DFT-r2SCAN predicts that the (100) surface of SrNiSiN in P4/nmm (5.6 Å film) has a D(E) averaged from about 0.2 eV below to about 0.2 eV above EF of 0.388 states/eV per atom.